Calculated properties

Q: What does PET-MAD-S 1.6 (machine-learned potential) give for LiAlI4 (I-4)?
A: The min. optical phonon freq. at Γ (imag. as negative) is 34.42 cm^-1.

Task: estimate the DFT-PBEsol result for ZrCuSi₂ (P4/nmm).
Answer: min. optical phonon freq. at Γ (imag. as negative) 143.0 cm^-1